{"formula": "tetragonal lead(II) titanate", "sg": "P4mm, no. 99", "case": "Ru on the Pb site", "xc": "DD-RSH-CAM", "remark": "a further charge may be stable", "highest stable charge [e]": 4, "lowest stable charge [e]": -2}
{"formula": "magnesium monoxide", "case": "Pb on the Mg site, electrically neutral", "xc": "PBEsol (partly with r²SCAN force constants) + T-matrix and Boltzmann transport", "remark": "the same calculation in r2SCAN missed its lab check", "lattice thermal conductivity at 300 K (1e17 defects/cm³) [W/(m K)]": 54.1, "lattice thermal conductivity at 300 K (1e18 defects/cm³) [W/(m K)]": 53.5, "lattice thermal conductivity at 300 K (1e19 defects/cm³) [W/(m K)]": 49.5, "lattice thermal conductivity at 300 K (1e20 defects/cm³) [W/(m K)]": 34.0, "lattice thermal conductivity at 300 K (1e21 defects/cm³) [W/(m K)]": 11.7}
{"formula": "aqueous reaction Si(NH2)3-NHSi(OH)3 + F⁻ (Si–N cleavage, SiN_x cluster model)", "case": "plus 3 explicit H2O, etchant conc. 1 M, proceeding associatively", "xc": "ωB97M-V/C-PCM//B3LYP-D4", "remark": "this method missed its lab check", "Gibbs energy of the reactant complex relative to the separated reactants (25 °C) [kJ/mol]": 21.2, "Gibbs energy of the first transition state relative to the separated reactants (Si-F forms, 25 °C) [kJ/mol]": 51.0, "Gibbs energy of the first intermediate relative to the separated reactants (adduct, 25 °C) [kJ/mol]": 41.8, "Gibbs energy of the second intermediate relative to the separated reactants (adduct, 25 °C) [kJ/mol]": 5.9, "Gibbs energy of the third transition state relative to the separated reactants (H transfer, 25 °C) [kJ/mol]": 54.0, "Gibbs energy of the third intermediate relative to the separated reactants (adduct, 25 °C) [kJ/mol]": 44.0}
{"formula": "the aqueous cleavage of the Ge-Ge bond of GeH(GeH3)2-GeH3 (a cluster model of germanium) by HF", "case": "3 further explicit waters, etchant at 1 mol/L, direct path with no adduct", "xc": "ωB97M-V/SMD//B3LYP-D4", "remark": "this method missed its lab check; ωB97M-V's barriers for Ge and SiGe are far above those from measured etch rates", "Gibbs energy barrier at 25 °C (largest rise from the reactants or any minimum reached first) [kJ/mol]": 164.5, "log10 of the Eyring rate per bond in s⁻¹ (25 °C, 1 mol/L of etchant)": -16.0, "log10 of the second-order Eyring rate constant per bond in L mol⁻¹ s⁻¹ (25 °C, dilute limit)": -16.0}
{"formula": "elemental ruthenium", "sg": "P6_3/mmc, no. 194", "case": "unsupported (0001) film with a thickness of 0.64 nm, made, 3 atomic layers thick, top surface covered by an ordered fluorine overlayer at 7.9 atoms nm⁻²", "xc": "r2SCAN", "height of F above the film's highest atom [Å]": 1.66, "shortest distance from adsorbed F to Ru [Å]": 2.09}
{"formula": "monoclinic ZrO2(001) on amorphous SiO2", "case": "mean line of the regular Zr atoms inside the monoclinic ZrO2 in a stack", "xc": "PBEsol ΔSCF on HSE06 geometries", "remark": "one small model of the interface", "difference of the Zr 3d binding energy from that of gaseous ZrF4 (the solid's counted from the valence band maximum of monoclinic ZrO2, and the gas's from the vacuum level) [eV]": -10.92}
{"formula": "wurtzite AlN with 16.7% Sc on the cation sublattice", "case": "(0001) film, -2% biaxial strain, one Al40Sc8N48 SQS", "xc": "LDA", "remark": "the same calculation in r2SCAN+rVV10 missed its lab check", "electromechanical coupling kt² [%]": 7.6}
{"formula": "(001)Si/SiO2 structure at 1.5% equibiaxial compressive strain", "case": "O atom (bonded to 2 Si at 1.61 to 1.63 Å with an angle of 166°; 1.6 Å from the defect's centre; 0.4 Å into the amorphous SiO2 from the interface) at a Si dangling bond (backed by two Si and one O) (charge 0; spin moment 1 μB; 0.8 Å into the Si from the interface) in a stack", "xc": "r²SCAN ΔSCF on HSE06 geometries", "remark": "atoms' shifts narrowly missed their lab check; one small model of the interface; the mean of any spin-split line", "core-level O 1s binding-energy shift (relative to the mean line inside the amorphous SiO2 without the defect) [eV]": -1.02}
{"formula": "In-Ga-Zn oxide (amorphous, 1:3:6 metal atomic ratio)", "case": "O atom (bonded to 4 Zn; 3.78 Å from the defect) at an O vacancy holding one H (charge -1; as H on metal; the missing O was bonded to 2 Ga and 2 Zn; nearest metals Ga at 1.3 Å, Zn at 1.8 Å, Zn at 2.0 Å, Zn at 3.1 Å and Ga at 3.6 Å)", "xc": "r2SCAN", "remark": "such values missed their lab check; a learned potential made the glass; metals trap two of the electrons, and in HSE06 such forms are almost never as stable as charge +1; includes a lasting rearrangement of the glass", "quadrupole coupling C_Q of ¹⁷O [MHz]": 1.87, "field-gradient asymmetry η": 0.73}
{"formula": "amorphous Ga-Zn oxide (Ga:Zn = 1:1)", "case": "Ga atom (bonded to 4 O; 3.02 Å from the defect) at interstitial H (charge -1; as a hydroxyl; nearest metals Ga at 2.5 Å, Ga at 2.5 Å, Zn at 2.5 Å, Zn at 2.6 Å and Zn at 2.8 Å)", "xc": "r2SCAN", "remark": "such values missed their lab check; a learned potential made the glass; metals trap two of the electrons, and in HSE06 such forms are almost never as stable as charge +1", "quadrupole coupling C_Q of ⁷¹Ga [MHz]": -7.3, "field-gradient asymmetry η": 0.83}
{"formula": "the reaction Rh(acac)(CO)* → Rh(acac)* + CO* on Rh(211)", "case": "acac: acetylacetonate", "xc": "r²SCAN+rVV10//rev-vdW-DF2", "remark": "the same calculation in rev-vdW-DF2 missed its lab check; the slab's lower magnetic state isn't used", "activation barrier from the adsorbed reactant [eV]": 0.31}
{"formula": "the aqueous equilibrium [Pd(H2O)4]²⁺ + C2H2N3⁻ ⇌ [Pd(C2H3N3)(OH)(H2O)2]⁺ + H2O", "case": "ligand, in any protonation state: 1,2,4-triazole", "xc": "LC-ωPBE-D3(BJ)/SMD//B3LYP-D4 with no outer waters", "remark": "the same calculation in ωB97M-V/SMD missed its lab check; the method's mean absolute error on like measurements is 8.8 log units", "log10 of the binding constant at 25 °C": 25.8}
{"formula": "Ta substituting for Al at the 180° domain wall on (10-10) in wurtzite AlN", "case": "IDB* (zigzag) domain wall, total defect charge q = +2, one per 185 Å² of wall area, no bowing or kinks during wall motion", "xc": "r²SCAN+rVV10", "remark": "not checked against measurements; uncorrected for its images' field, which can attract the wall", "barrier for the wall to step through the defect (easier direction) [eV]": 5.167, "barrier for the wall to step through the defect (harder direction) [eV]": 5.339, "highest overall climb for the wall to pass the defect (easier direction) [eV]": 6.141, "highest overall climb for the wall to pass the defect (harder direction) [eV]": 6.141}
{"formula": "gas-phase dissociative electron attachment e⁻ + InMe(SiH3) → InMe + SiH3⁻", "xc": "r²SCAN-D4//ωB97X-D3(BJ)", "remark": "not checked against measurements", "thermochemical threshold energy at 0 K [eV]": -0.14}
{"formula": "In-Ga-Zn oxide (amorphous, 4:1:1 metal atomic ratio)", "case": "O atom (bonded to 2 In and 1 Ga; 2.68 Å from the defect) at an O vacancy holding one H (charge -1; as H on metal; the missing O was bonded to 1 In and 2 Ga; nearest metals Zn at 1.7 Å, In at 1.8 Å, In at 2.3 Å, In at 2.4 Å and Ga at 3.5 Å)", "xc": "r2SCAN", "remark": "such values missed their lab check; a learned potential made the glass; metals trap two of the electrons, and in HSE06 such forms are almost never as stable as charge +1", "quadrupole coupling C_Q of ¹⁷O [MHz]": 5.36, "field-gradient asymmetry η": 0.65}
{"formula": "single gas-phase pair of neutral Sn and Ta atoms", "case": "ΔE = E_pair − ΣE_atom, lowest electronic state identified", "xc": "scalar-relativistic PBE0", "remark": "not checked against measurements", "interaction energy (0.4 Å apart) [eV]": 8070.3, "interaction energy (0.45 Å apart) [eV]": 5558.0, "interaction energy (0.5 Å apart) [eV]": 3942.2, "interaction energy (0.6 Å apart) [eV]": 2139.6, "interaction energy (0.7 Å apart) [eV]": 1224.1, "interaction energy (0.8 Å apart) [eV]": 718.9}